{"compound": "Zn4SeS3", "space_group": "P-43m", "system": "interstitial Pt, an ordered alloy", "method": "DD-RSH-CAM", "closest platinum–sulfur distance, charge state +2 [angstrom]": 2.43, "closest platinum–sulfur distance, charge state 0 [angstrom]": 2.27}